Calculated properties

RbSeS4 in P-1, triclinic by r2SCAN+rVV10 => electron density of states mass 3.1 m_e, effective density of conduction states at 300 K 1.4e+20 per cm³, distance to the next conduction band 0.34 eV, hole mass 1.7 m_e, hole density of states mass 1.8 m_e, effective density of valence states at 300 K 6.3e+19 per cm³